Calculated properties

Within DD-r2SCAN, a vacant oxygen site (VO) in rutile (TiO2) (total spin moment of 1 μB in the +1 charge state and 2 μB in the 0 charge state) (remark: depends on the cell's size; from an extrapolated curve; such barriers missed their lab check, and real ones can be far lower) is found to have a classical capture barrier from the configuration-coordinate curves (electron capture at charge +1) of 0.07 eV and a Marcus capture barrier (electron capture at charge +1) of 0.08 eV.

A pair made of oxygen-site nitrogen and oxygen-site nitrogen (NO–NO) in monoclinic HfO2 (P2_1/c, monoclinic) (O sites with 3 Hf ligands, mean bond length 2.08 Å, and 3 Hf ligands, mean bond length 2.08 Å, net spin moment 1 μB when the charge is +3 and 2 μB when it is +2, metastable geometry at charge +2) was studied in HSE06 (remark: it has rearranged away from the named sites; such barriers missed their lab check, and real ones can be far lower), where its classical capture barrier from the configuration-coordinate curves (electron capture at charge +3) equals 1.22 eV and its Marcus capture barrier (electron capture at charge +3) equals 0.64 eV.

Within HSE06, a pair made of a vacant oxygen site and oxygen-site nitrogen (VO–NO) in monoclinic Ga2O3 (O sites with 3 Ga ligands, mean bond length 1.91 Å, and 4 Ga ligands, mean bond length 2.01 Å, net spin moment 0 μB when the charge is +1 and 1 μB when it is 0, metastable geometry at charge +1) (remark: one charge is never the lowest (negative U); one vibration describes it poorly; from an extrapolated curve; such barriers missed their lab check, and real ones can be far lower) is found to have a classical capture barrier from the configuration-coordinate curves (electron capture at charge +1) of 0.39 eV and a Marcus capture barrier (electron capture at charge +1) of 0.25 eV.

Mn on B's site in cubic BAs (F-43m) (net spin 3 μB at charge +1 and 4 μB at charge 0) was studied in HISS (remark: may be a broken-symmetry spin state; the carrier changes its orbital on the way; such barriers missed their lab check, and real ones can be far lower), where its classical capture barrier from the configuration-coordinate curves (hole capture at charge 0) equals 0.00 eV and its Marcus capture barrier (hole capture at charge 0) equals 0.00 eV.